Calculated properties

At the r2SCAN (four layers) level, adsorbed oxygen on a single-layer Ir skin on Os(0001) shows a differential O chemisorption energy (1/2 → 1 ML) of -0.48 eV.